Calculated properties

* solid Ru(C16H20) (C16H20 has SMILES CC(C)(c1ccc[cH-]1)C(C)(C)c1ccc[cH-]1), molecular crystal, space group P21/c, Z = 12 in the primitive cell: rev-vdW-DF2 ⟨Ru–C⟩ 2.174 angstrom, intermolecular d<sub>min</sub>(C···H) 2.61 angstrom, minimum intermolecular H–H distance 2.09 angstrom, minimum intermolecular C–C distance 3.35 angstrom, intermolecular d<sub>min</sub>(Ru···C) 4.10 angstrom